Calculated properties

monoclinic ZrO2 (P21/c), Co on Zr's site, charge 0, spin 5/2, about C1 symmetry, nucleus: Zr with 7 O at 2.05 to 2.26 Å, 3.8 Å from the atom with the most spin / r²SCAN on HSE06 geometries (remark: hardly checked against measurements for such a metal; the isotropic part lacks core polarization; in a test radical the isotropic part was over 25% off the all-electron value) / Zr-91 spin-dipolar hyperfine constant A_dip (A∥ = A_iso + 2A_dip): -0.66 MHz
amorphous phase of In-Ga-Zn-O with 3:1:2 cation stoichiometry, Zn atom (bonded to 4 O; 3.98 Å from the defect) at interstitial H (charge -1; as a hydroxyl; nearest metals Zn at 2.6 Å, In at 2.8 Å, Ga at 2.8 Å, In at 2.8 Å and Zn at 2.9 Å) / HSE06 on r²SCAN geometries (remark: such values missed their lab check; a learned potential made the glass; it may ionize in a larger cell; metals trap two of the electrons, and in HSE06 such forms are almost never as stable as charge +1) / ⁶⁷Zn quadrupole coupling C_Q (eQV_zz/h): 20.0 MHz
amorphous InGaO_x (In/Ga = 1/5), O atom (bonded to 1 In and 2 Ga; 2.99 Å from the defect) at an O vacancy (charge +2; the missing O was bonded to 2 Ga; nearest metals Ga at 2.7 Å, Ga at 2.7 Å, Ga at 2.9 Å, Ga at 2.9 Å and Ga at 3.4 Å) / r²SCAN (remark: not checked against measurements; a learned potential made the glass; includes a lasting rearrangement of the glass; without the cell's charged background, about 0.2 eV higher per unit of positive charge; with the core hole its sign may differ) / initial-state contribution to the O 1s binding energy shift from the average over O atoms in the defect-free film: -0.15 eV / initial-state O 1s core-level shift (CLS) from the same atom's binding energy in the pristine structure: -0.10 eV
adsorbed HCHO on Ru(0001) with preadsorbed C₂H₅ at 5.9 per nm², lateral cell area: 1.02 nm² / r²SCAN+rVV10//rev-vdW-DF2 (remark: the same calculation in rev-vdW-DF2 missed its lab check on clean surfaces) / Ead (negative = bound): -0.93 eV / adsorption energy difference from the bare surface (positive if weaker): 0.68 eV
α-cristobalite SiO₂(101) at 4.9 NH₂/nm², etch step (*O)3SiF + HF(g) → (*O)2SiF2 + *OH (HF breaking the Si-O back bond, with a neighbouring group of the surface as the proton's relay), 1.63 nm² slab model / transition-state theory on rev-vdW-DF2//r²SCAN+rVV10 (remark: r2SCAN+rVV10 missed its lab check on barriers; the surface is metastable, as it has a lower form) / log10 of the reaction rate per free site in s⁻¹ from the gas phase at 1 Torr and 25 °C: -5.8 / log10 of the reaction rate per free site in s⁻¹ from the gas phase at 1 Torr and 250 °C: -2.4 / log10 of the reaction rate per free site in s⁻¹ from the gas phase at 1 Torr and 600 °C: -0.5 / log10 of the forward rate constant (s⁻¹) at 25 °C, starting from the adsorbed reactant: -5.7 / log10 of the forward rate constant (s⁻¹) at 250 °C, starting from the adsorbed reactant: 2.0 / log10 of the forward rate constant (s⁻¹) at 600 °C, starting from the adsorbed reactant: 6.1
amorphous phase of In-Ga-Zn-O with 1:1:2 cation stoichiometry, O atom (bonded to 2 In, 1 Ga and 1 Zn at 1.90 to 2.25 Å), pristine structure from quench run 7 / r²SCAN with semicore states (remark: such values missed their lab check; a learned potential made the glass) / ¹⁷O quadrupole coupling constant (C_Q): -2.05 MHz
4H-silicon carbide (#186), Cᵢ–Sc_Si, 4H polytype, charge 0, spin 1/2, on the quasi-cubic site of Si, about Cs symmetry, nucleus: Sc with 6 C at 2.09 to 2.61 Å, part of the defect, 2.34 Å from the atom with the most spin / HSE06 (remark: transition-metal guests' couplings missed their lab check) / A(⁴⁵Sc) principal value of smallest magnitude: -16.5 MHz / intermediate-magnitude principal value of the ⁴⁵Sc hyperfine tensor: -34.5 MHz / scandium-45 principal hyperfine parameter of greatest magnitude: -47.1 MHz / core-polarization contribution to the ⁴⁵Sc isotropic hyperfine coupling constant: -19.5 MHz
sphalerite zinc telluride, N_Te–Al_Zn, charge 0, C3v symmetry, local vibrational mode: the highest of 4 found about its light atoms, shared by the defect's Al and N / r²SCAN (remark: further local modes may be missing) / Δω_harm (¹⁴N → ¹⁵N at the defect N): -16.3 1/cm
amorphous InZnO_x (In/Zn = 1/3), O atom (bonded to 2 In and 2 Zn; 3.48 Å from the defect) at interstitial H (charge +1; as a hydroxyl; nearest metals Zn at 2.4 Å, Zn at 2.5 Å, In at 2.6 Å, In at 2.7 Å and In at 2.7 Å) / LAK on r²SCAN geometries (remark: such values missed their lab check; a learned potential made the glass) / ¹⁷O quadrupole coupling constant (C_Q): -2.40 MHz
gas-phase ligand exchange between RuCl₄ and Si₂H₆ to form RuHCl₃ and SiH₃SiH₂Cl / PBE0-D3(BJ)//ωB97X-D3(BJ) (remark: not checked against measurements; a ground state's spin is unsure) / 298 K reaction enthalpy: -65.2 kJ mol⁻¹
unmodified tantalum (110), ordered monolayer of the phosphonic acid C6H7O3P (R-PO(OH)2 → RPO3H* + ½ H2, R = phenyl), surface density 3.72 molecules per nm², 2 in each cell / BEEF-vdW on rev-vdW-DF2 geometries (remark: this kind of calculation missed its lab check; such changes were mostly too negative; a ring has leant over, and binds through its carbons) / work function shift ΔΦ on coating: -0.88 eV
w-aluminum nitride, Nᵢ–Zr_Al, Cs-symmetric defect, net charge 0 / PBEsol at r²SCAN's lattice / nitrogen–nitrogen bond distance in the defect centre: 1.475 Å
β-gallium oxide (#12), Se_O, threefold O site, two Ga_oct neighbors, charge +2, off-center Se, free-carrier scattering neglected, 1e20 cm⁻³ defects, directional average / PBEsol (partly with r²SCAN force constants) + T-matrix and Boltzmann transport (remark: the same calculation in r2SCAN missed its lab check on dopants that give free carriers; the defect's scattering is probably a little low; probably a little high, from the phonon mesh) / phonon thermal conductivity degradation (T = 300 K): 30 % / 1/κ_defective − 1/κ_pristine at 300 K: 26 m K/kW
Re(0001) with its terrace covered by 3.8 Cl per nm², etch step *ReCl2 + *Cl → ReCl3(g) (the Re is an adatom, and takes Cl from the terrace), A = 1.05 nm² per surface cell / r²SCAN+rVV10 (remark: the open-shell product is less sure) / ΔE_ZPE for the reaction to the separated products: -0.04 eV
amorphous In-Zn oxide (In:Zn = 1:2), O atom (bonded to 1 In and 3 Zn; 2.78 Å from the defect) at an O vacancy holding two H (charge 0; as two H on metals; the missing O was bonded to 2 In and 2 Zn; nearest metals Zn at 1.9 Å, In at 2.4 Å, Zn at 2.6 Å, In at 2.8 Å and Zn at 3.0 Å) / r²SCAN (remark: such values missed their lab check; a learned potential made the glass) / ¹⁷O quadrupole coupling constant (C_Q): 1.44 MHz / EFG tensor asymmetry: 0.82
amorphous phase of In-Ga-Zn-O with 1:4:1 cation stoichiometry, Ga atom (neighbours O at 1.84, 1.92, 1.95 and 2.11 Å; H at 1.66 Å; nearest metal Ga at 2.86 Å; 1.66 Å from the defect) at interstitial H (charge -1; as H on metal; nearest metals Ga at 1.7 Å, Zn at 1.9 Å, Ga at 2.5 Å, Ga at 2.6 Å and Ga at 3.2 Å) / LAK on r²SCAN geometries (remark: such values missed their lab check; a learned potential made the glass; usually not the lowest form at this charge) / NQCC C_Q for Ga-71: -20.6 MHz / EFG tensor asymmetry: 0.59
the gas-phase addition VOCl3 + CH3OH → V(CH3O)(OH)Cl3 / r²SCAN-D4//ωB97X-D3(BJ) (remark: not checked against measurements) / 298 K reaction enthalpy: 13.7 kJ mol⁻¹
amorphous GaZnO_x (Ga/Zn = 2/1), O atom (bonded to 2 Ga and 1 Zn at 1.87 to 1.99 Å), pristine structure from quench run 8 / r²SCAN with semicore states (remark: such values missed their lab check; a learned potential made the glass) / ¹⁷O quadrupole coupling constant (C_Q): 4.48 MHz
gas-phase dissociation Te(NH2)(NEt2)⁻ → Te(NEt2)⁻ + NH2 / ωB97M-V//ωB97X-D3(BJ) (remark: not checked against measurements) / dissociation energy at 0 K: 0.85 eV
third transition state in the aqueous cleavage of the Zn-O bond of Zn(OH)(H2O)2-OZn(OH)(H2O)2 (a cluster model of an oxide of In, Ga, Zn or Sn, such as IGZO or ITO) by H2PO4⁻, 3 further explicit waters, etchant at 1 mol/L, a path on which the metal first binds the new group; at this point: Zn-O breaks / ωB97M-V/SMD//B3LYP-D4 / leaving O atom charge (IAO): -0.86 e
amorphous In-Ga-Zn oxide (In:Ga:Zn = 5:1:6), O atom (bonded to 3 In and 1 Ga; 3.58 Å from the defect) at an O vacancy holding two H (charge 0; as two H on metals; the missing O was bonded to 1 In and 2 Zn; nearest metals Zn at 1.9 Å, In at 2.1 Å, Zn at 2.1 Å, Zn at 2.8 Å and Zn at 3.0 Å) / r²SCAN (remark: such values missed their lab check; a learned potential made the glass; includes a lasting rearrangement of the glass) / ¹⁷O quadrupole coupling constant (C_Q): -1.78 MHz / EFG tensor asymmetry: 0.61
Mo(110), with half a layer of O in threefold hollows (2×1), one impact of a neutral 50 eV Ar atom, incident along the normal, on a line that passes 0.97 Å from Mo 0.1 Å below the top and 1.70 Å from Mo at the top, slab at 0 K / r²SCAN+rVV10 on r²SCAN geometries (remark: not checked against measurements; a longer run might end differently; one trajectory, not a mean) / total-energy difference, final state (relaxed slab, departed species at rest) minus initial state (undisturbed slab, free projectile): 0.29 eV
(0001) surface of β-Si₃N₄ terminated by NH₂ (6.0 nm⁻²) and NH (6.0 nm⁻²), etch step (*N)2(*NH)Si(OCH3) + HCl(g) → (*N)2(*NH)SiCl + CH3OH(g) (HCl replacing OCH3), 1.50 nm² slab model / r²SCAN+rVV10 (remark: the saddle may be that of another motion) / calculated HOMO–LUMO gap of the thin slab at the transition state, including surface states: 2.80 eV
zincblende indium phosphide, Cr_In, total magnetization (μB): 2 for q = +1, 3 for q = 0 / HSE06 (remark: may be a broken-symmetry spin state; such energies were too low in their lab check) / vertical photoluminescence energy for electron capture at charge +1: 0.94 eV / E_opt (vertical), electron photoionization to the conduction band from charge 0: 1.32 eV / vertical optical ionization energy, hole to the valence band, initial charge state +1: 0.41 eV
alpha-quartz germanium dioxide, Hᵢ–Al_Ge, charge +1, spin 1/2, about C1 symmetry, nucleus: Ge with 4 O at 1.73 to 1.75 Å, 4.02 Å from the atom with the most spin / PBEsol on HSE06 geometries (remark: HSE06, which gave the structure, may spread the hole too far) / nuclear quadrupole coupling constant CQ of ⁷³Ge: 10.2 MHz / Voronoi spin population of the atom: -0.001 electrons
cubic Y2O3 (Ia-3), N on O's site, net spin 1 μB at charge 0 and 0 μB at charge -1 / r²SCAN (remark: such barriers missed their lab check, and real ones can be far lower) / classical electron capture barrier at charge 0 from the configuration coordinate diagram: 0.96 eV / Marcus electron-capture barrier, q = 0: 0.99 eV
cobalt (Co) (#194), (303̄4) surface plane, non-reconstructed, misoriented from (101̄1), terraces capped by a narrowly spaced plane pair, second most energetically favorable edge termination at the PBEsol level, its lowest-coordination site being Co with 7 nearest neighbors / PBEsol (remark: not checked against measurements) / work function: 4.83 eV; vs measured: Co (hcp, P63/mmc): work function 5 eV
interstitial hydrogen near the interface between Si₂N₂O and Si(001), 4.5 Å inside a-Si₂N₂O from interface 2, N coordination number 1 (q = +1) and 1 (q = -1) / r²SCAN (remark: one site in one model; one charge is only metastable; its rebonding leaves an atom further out short of a bond; the H stays a proton, with its electrons on the stack's own atoms; its depth differs with its charge; the same calculation in HSE06 missed its lab check) / ε(+1/-1) − E_VBM, Si: 1.36 eV / ε(0/-1) − E_VBM, Si: -0.86 eV
gas-phase reaction Rh2Cl2(PF3)4 → 2 RhCl(PF3)2 / PBE0-D3(BJ) (remark: not checked against measurements) / entropy change of the reaction at 298 K and 1 bar: 215 J/(mol K)
Ga vacancy near the GaN(0001)/Al₂SiO₅ interface, GaN (0001) Ga-face against Al₂SiO₅, interface 1, 6.1 Å into GaN, site bonded to 4 N / HSE06 (remark: one site in one model; the defect moves or rebonds away from this site) / net spin moment of the cell at charge +4: 1 Bohr magnetons / d_min(N–N) across the vacancy, q = +4: 1.42 Å / largest atomic Hirshfeld spin population, on N, charge state +4: 0.42 Bohr magnetons
amorphous GaZnO_x (Ga/Zn = 1/5), metal atom (of those within 4 Å) whose 1s level changes most at interstitial H (charge +1) / r²SCAN ΔSCF (remark: not checked against measurements; a learned potential made the glass; some sites include a lasting rearrangement of the glass) / dispersion (1 s.d.) of gallium 2p core-level shifts among the 6 such sites occupied by gallium: 0.34 eV / dispersion (1 s.d.) of zinc 2p core-level shifts among the 22 such sites occupied by zinc: 0.37 eV
RuSi (Pm-3m), under a constant hydrostatic pressure of 8 GPa, in tension along [111], other stresses relaxed, stress and strain counted from the hydrostatic state / RPBE (remark: past the first instability in r2SCAN) / σ_true at 10% tensile strain: 16.9 GPa / σ_true at 12.5% tensile strain: 19.0 GPa / σ_true at 15% tensile strain: 20.5 GPa / σ_true at 17.5% tensile strain: 21.3 GPa / σ_true at 20% tensile strain: 21.8 GPa / σ_true at 22.5% tensile strain: 22.1 GPa